Simulation summary

crystal	case	functional	remark	result
amorphous HfO<sub>2</sub> with 6.7 OH per 100 Å² of surface	1,3-dimethylimidazol-2-ylidene adsorbed, at a gas pressure of 10 Pa, in a 1.19 nm² simulation cell	transition-state theory on HSE06-D3(BJ)//r2SCAN+rVV10	not checked against measurements; one patch of a glass that a learned potential made	log10 of the equilibrium fractional coverage by the intact molecule at 250 °C, ignoring reactions 0.0
a-Si<sub>3</sub>N<sub>4</sub> with an areal density of 4.3 per nm² for NH<sub>2</sub> and 4.3 per nm² for NH	HfCl4 adsorbed on a full inhibitor layer of 1,2-ethanedithiol (bound by ethanedithiol + NH2* → C2H5S2* + NH3; 3.4 per nm²), at a gas pressure of 10 Pa, in a 1.16 nm² simulation cell	transition-state theory on r2SCAN+rVV10	not checked against measurements; one patch of a glass that a learned potential made; the reference layer relaxed to a lower form; the slab has a lower form; with estimated vibrations	log10 of the equilibrium fractional coverage by the intact molecule at 250 °C, ignoring reactions -2.0
clean W(110) surface	NH3 adsorbed on a full inhibitor layer of butanethiol (bound by BuSH → C4H9* + S* + ½ H2; 2.7 per nm²), at a gas pressure of 10 Pa, in a 1.48 nm² simulation cell	transition-state theory on rev-vdW-DF2//r2SCAN+rVV10	r2SCAN+rVV10 missed its lab check on layers' densities and losses; includes a rearrangement of the surface	log10 of the equilibrium fractional coverage by the intact molecule at 250 °C, ignoring reactions -10.4
SiOCH model surface of methylated a-SiO<sub>2</sub> (2.8 Si-CH<sub>3</sub>/nm², 1.4 OH/nm²)	bis(ethylcyclopentadienyl)ruthenium adsorbed on a full inhibitor layer of butyltrihydroxysilane (bound by Si(nBu)(OH)3 → SiC4H11O3* + H*; 2.8 per nm²), at a gas pressure of 10 Pa, in a 1.45 nm² simulation cell	transition-state theory on HSE06-D3(BJ)//r2SCAN+rVV10	not checked against measurements; one patch of a glass that a learned potential made; the slab may have a lower form; with estimated vibrations	log10 of the equilibrium fractional coverage by the intact molecule at 250 °C, ignoring reactions -7.3
hydroxylated monoclinic ZrO2(-111), with 4.5 bridging OH per nm²	H2O adsorbed on a full inhibitor layer of 3-hexyne (bound by hexyne + H* → C6H11*; 3.0 per nm²), 1.33 nm² cell, gas at 10 Pa	transition-state theory on r2SCAN+rVV10	this method missed its lab check on layers' densities and losses	log10 of the equilibrium fractional coverage by the intact molecule at 250 °C, ignoring reactions -1.1
bare TiSi<sub>2</sub>(001) in the C54 phase	(dimethylamino)trimethylsilane adsorbed, at a gas pressure of 10 Pa, in a 1.57 nm² simulation cell	transition-state theory on r2SCAN+rVV10	not checked against measurements; includes a rearrangement of the surface; the slab has a lower form	log10 of the equilibrium fractional coverage by the intact molecule at 250 °C, ignoring reactions -4.3
amorphous Ta<sub>2</sub>O<sub>5</sub> with 4.7 OH per 100 Å² of surface	tetrakis(dimethylamido)hafnium adsorbed on a full inhibitor layer of bis(dimethylamino)dimethylsilane (bound by SiMe2(NMe2)2 + H* → SiC4H12N* + C2H7N; 3.1 per nm²), less one molecule per cell,, at a gas pressure of 10 Pa, in a 1.27 nm² simulation cell	transition-state theory on rev-vdW-DF2//r2SCAN+rVV10	not checked against measurements; one patch of a glass that a learned potential made; the slab has a lower form; with estimated vibrations	log10 of the equilibrium fractional coverage by the intact molecule at 250 °C, ignoring reactions -9.9
clean Ru(0001) surface	H2O adsorbed on a full inhibitor layer of hexafluoroacetylacetone (enol) (bound by Hhfac → C5HO2F6* + ½ H2; 2.5 per nm²), at a gas pressure of 10 Pa, in a 1.57 nm² simulation cell	transition-state theory on rev-vdW-DF2//r2SCAN+rVV10	r2SCAN+rVV10 missed its lab check on layers' densities and losses; includes a rearrangement of the surface	log10 of the equilibrium fractional coverage by the intact molecule at 250 °C, ignoring reactions -6.5
clean Mo(110) surface	MoO2Cl2 adsorbed on a full inhibitor layer of ethanethiol (bound by EtSH → C2H5S* + ½ H2; 5.9 per nm²), at a gas pressure of 10 Pa, in a 1.54 nm² simulation cell	transition-state theory on optB88-vdW//r2SCAN+rVV10	not checked against measurements; it binds more strongly between the inhibitors; the adsorbed precursor is ionized, so this holds only at about one per cell; with estimated vibrations	log10 of the equilibrium fractional coverage by the intact molecule at 400 °C, ignoring reactions -4.0
amorphous Al<sub>2</sub>O<sub>3</sub> with 7.2 OH per 100 Å² of surface	acetone adsorbed, at a gas pressure of 10 Pa, in a 1.11 nm² simulation cell	transition-state theory on ωB97M-V//r2SCAN+rVV10	not checked against measurements; includes a surface proton's move; one patch of a glass that a learned potential made; the slab has a lower form	log10 of the equilibrium fractional coverage by the intact molecule at 250 °C, ignoring reactions -3.6
clean Co(0001) surface	tricarbonyl(trimethylenemethane)ruthenium adsorbed on a full inhibitor layer of butanethiol (bound by BuSH → C4H9S* + ½ H2; 6.1 per nm²), less one molecule per cell,, at a gas pressure of 10 Pa, in a 1.47 nm² simulation cell	transition-state theory on optB88-vdW//r2SCAN+rVV10	not checked against measurements; with estimated vibrations	log10 of the equilibrium fractional coverage by the intact molecule at 250 °C, ignoring reactions -9.6
Si(100)-(2×1) with H-Si-Si-H surface dimers (one H per dimer atom)	Si2H6 adsorbed, at a gas pressure of 10 Pa, in a 1.18 nm² simulation cell	transition-state theory on rev-vdW-DF2//r2SCAN+rVV10	not checked against measurements	log10 of the equilibrium fractional coverage by the intact molecule at 250 °C, ignoring reactions -8.8